HfTiScN (P-3m1) by DFT (r2SCAN) -> K_0 127 GPa